First-principles data

Within r2SCAN+rVV10, the reaction Si-O + H2O → Si-OH + H-O of one molecule with one Si-O bond in SiO₂ (amorphous, densified) (3 typical bonds, averaged) (remark: barely checked against measurements; the glass is a bond-switching model; probably about 0.2 eV too low, to judge by coupled cluster on molecules; at some sites the attacked bond doesn't fully break; includes the molecule's move from another atom, where it may react more easily) is found to have an Ea (from the molecule's lowest state next to the bond) of 1.67 eV. Within HSE06-D3(BJ)//r2SCAN+rVV10, the reaction Si2H6(g) + H* → SiH3* + SiH4(g) (exchange with a surface group; the molecule's Si atom gives one of its own H atoms to the leaving group, and takes the surface's) at a surface Si atom on hydrogen-terminated Si(111) surface (1.15 nm² slab cell) (remark: not checked against measurements; a higher saddle may lie on the way) is found to have an activation barrier from the adsorbed state of 1.73 eV, a transition state energy with respect to the isolated reactants of 1.38 eV, a reverse reaction barrier relative to the adsorbed product state of 1.99 eV and an energetic span δE, max(Ej − Ei) with state j after state i, desorption included of 1.73 eV.